First-principles data

When the hexagonal HfB2(11-20)/scheelite-type CaZnF4(001) interface is calculated with r2SCAN+rVV10 with HSE06 band edges (remark: this method failed a lab check: a barrier's change between two metals on one substrate), the n-type SBH is 1.55 eV and the p-type SBH is 6.27 eV.

We ran r2SCAN+rVV10 with HSE06 band edges on Pm-3m PrB6(111) on P63/mmc MoSe2(0001) (remark: this method failed a lab check: a barrier's change between two metals on one substrate; 4f levels left out) and found that its n-type SBH is 0.28 eV and its p-type SBH is 1.12 eV.

We ran r2SCAN+rVV10 with HSE06 band edges on the tetragonal MnPd(001)/cubic Ar(100) interface (remark: this method failed a lab check: a barrier's change between two metals on one substrate) and found that its n-type SBH is 3.72 eV and its p-type SBH is 6.69 eV.

We ran r2SCAN+rVV10 with HSE06 band edges on the fcc Ag(110)/M-LiTa3O8(110) interface (remark: this method failed a lab check: a barrier's change between two metals on one substrate) and found that its n-type SBH is 0.20 eV and its p-type SBH is 4.71 eV.

When Sb in place of Ge or Si at the interface of NiSi0.5Ge0.5(10-1) on Si0.5Ge0.5(111) (1.88×10¹⁴ per cm²) is calculated with hybrid DFT (HSE06) (remark: a nearly equal site gives another shift; an idealized interface; the same calculation in r2SCAN failed its lab check), the electron Schottky barrier height is 0.43 eV and the p-type Schottky barrier height is 0.49 eV.

When Pnnm NiSb2(010) on P63/mmc WS2(0001) is calculated with r2SCAN+rVV10 with HSE06 band edges (remark: this method failed a lab check: a barrier's change between two metals on one substrate), the n-type SBH is 0.66 eV and the p-type SBH is 0.84 eV.

We ran r2SCAN+rVV10 with HSE06 band edges on P63/mmc Tb(10-11) on R-3m SrZrN2(10-14) (remark: this method failed a lab check: a barrier's change between two metals on one substrate; 4f levels left out) and found that its n-type SBH is -0.28 eV and its p-type SBH is 1.43 eV.

We ran r2SCAN with HSE06 band edges on Ni2P on top of Si(110) (remark: this method failed its lab check) and found that its n-type SBH is 0.54 eV and its p-type SBH is 0.57 eV.

When the α-Ti3AlC2(0001)/cubic GaN(111)A interface is calculated with r2SCAN+rVV10 with HSE06 band edges (remark: this method failed a lab check: a barrier's change between two metals on one substrate), the n-type SBH is 1.41 eV and the p-type SBH is 1.59 eV.

We ran r2SCAN+rVV10 with HSE06 band edges on the hexagonal NbN(10-11)/monoclinic As2S3(010) interface (remark: this method failed a lab check: a barrier's change between two metals on one substrate) and found that its n-type SBH is 1.98 eV and its p-type SBH is 0.72 eV.

When Ni on top of CdS(0001) is calculated with r2SCAN with HSE06 band edges (remark: this method failed a lab check: a barrier's change between two contacts on one III–V crystal; this method failed a lab check: a barrier's change between two nitrides or other such compounds on Si or Ge), the n-type SBH is 0.29 eV and the p-type SBH is 1.87 eV. As measured, Ni on CdS has a Schottky barrier for electrons of 0.45 eV (300 K, n-type).

When Rh2Ge on top of Ga2AsSb(001) is calculated with r2SCAN with HSE06 band edges (remark: this method failed a lab check: a barrier's change between two contacts on one III–V crystal; this method failed a lab check: a barrier's change between two nitrides or other such compounds on Si or Ge), the n-type SBH is 0.21 eV and the p-type SBH is 0.20 eV.

We ran r2SCAN with HSE06 band edges on NbPtSi on top of SiGe(100) (remark: this method failed its lab check) and found that its n-type SBH is 0.79 eV and its p-type SBH is 0.24 eV.

We ran r2SCAN with HSE06 band edges on La2Ni3 on ZnS(110) (remark: this method failed its lab check) and found that its n-type SBH is 0.61 eV and its p-type SBH is 2.75 eV.

When Si→B substitution at the WSi2(110)/Si(111) junction interface (at a coverage of 1.95 × 10¹⁴ atoms cm⁻²) is calculated with DFT (r2SCAN) (remark: a lone dopant may differ; an idealized interface; this method failed its lab check), the electron Schottky barrier height is 0.65 eV and the p-type Schottky barrier height is 0.13 eV.

We ran r2SCAN with HSE06 band edges on OsB2 on top of β-Ga2O3(001) (remark: this method failed its lab check) and found that its n-type SBH is 0.75 eV and its p-type SBH is 3.43 eV.